DFT results

Crystal  Space group  Case  Functional  Remark  Result
triclinic NbS2F2  P-1  pressure: 1 GPa  SevenNet-l3i5+D3(BJ) (machine-learned potential)  without LO-TO splitting  highest phonon wavenumber at q = 0 (without LO–TO splitting) 515 1/cm
orthorhombic CaMgS2  Cmcm  -  r2SCAN  doubtful  hole conductivity effective mass (directional harmonic mean) 0.559 m0